Calculated properties

RPBE ΔSCF on r²SCAN+rVV10 geometries predicts that a Ga atom (in C2H5Ga; bonded to C, and to 3 Ir of the surface) of reacted GaEt3 (split into C2H5Ga (on Ir) and 2 × C2H5 (on Ir)) on adsorbate-free Ir(111) (coverage 0.98 × 10¹⁴ cm⁻²) (remark: its lab check passed, but had no case like this; its calibration, in a metal, may not carry over; other products may be lower) has a Ga 2p3/2 binding energy (referenced to the Fermi level, calibrated to one measured line) of 1116.09 eV.
r²SCAN ΔSCF on r²SCAN+rVV10 geometries predicts that a surface Ga atom (bonded to 5 O; 1.7 Å below the adsorbate-free surface's top heavy atom) beside reacted GaMe3 (split into C2H6Ga (on O) and CH3 (on Ga)) on bare β-Ga2O3(010) (coverage 0.73 per nm²) (remark: its lab check passed, but had no case like this; the surface is metastable, as it has a lower form; its calibration, in a metal, may not carry over; other products may be lower) has a BE(Ga 2p3/2) relative to E_vac of the surface prior to adsorption (single-line experimental calibration) of 1123.46 eV.
PBEsol ΔSCF on r²SCAN+rVV10 geometries predicts that a surface Ga atom (bonded to 3 As, and to N of the adsorbate; 0.4 Å below the adsorbate-free surface's top heavy atom) beside the adsorbed product of the step N2H4 → NHNH2* + H* (N2H4 dissociates at a bond to H) on pristine GaAs(110) (coverage 0.74 × 10¹⁴ cm⁻²) (remark: its lab check passed, but had no case like this; its calibration, in a metal, may not carry over; the product may have lower forms) has a BE(Ga 2p3/2) relative to E_vac of the surface prior to adsorption (single-line experimental calibration) of 1121.96 eV.
r²SCAN ΔSCF on r²SCAN+rVV10 geometries gives a Ga atom (in C2H6Ga; bonded to 2 C, and to 2 F of the surface) of reacted GaMe3 (split into C2H6Ga (on Al and F) and CH3 (on Al)) on AlN(0001) surface with three F atoms per four surface Al atoms (coverage 1.00 × 10¹⁴ cm⁻²) (remark: its lab check passed, but had no case like this; the slab has an unscreened polarization field; the slab's own field lowers the top's lines by roughly 0.55 eV against the substrate's; its calibration, in a metal, may not carry over; other products may be lower) a BE(Ga 2p3/2) relative to E_vac of the surface prior to adsorption (single-line experimental calibration) of 1124.42 eV.
r²SCAN ΔSCF on r²SCAN+rVV10 geometries gives a surface Ga atom (bonded to 4 O, and to O of the adsorbate; 2.2 Å below the adsorbate-free surface's top heavy atom) beside the adsorbed product of the step O-InCl2* + H2O → O-InCl(OH)* + HCl (earlier: InCl3 monomer binds at O-H and loses Cl as HCl) on amorphous InGaZnO4 with a surface OH density of 6.9 nm⁻² (coverage 0.86 × 10¹⁴ cm⁻²) (remark: its lab check passed, but had no case like this; one small patch, and a learned potential made the glass; the surface is metastable, as it has a lower form; its calibration, in a metal, may not carry over; the product may have lower forms) a BE(Ga 2p3/2) relative to E_vac of the surface prior to adsorption (single-line experimental calibration) of 1121.73 eV.